Simulation summary

With r2SCAN, we obtain for monoclinic Na₂O₂₆PdS₈ in P2₁/c a formation energy from the elements of -1.31 eV per atom.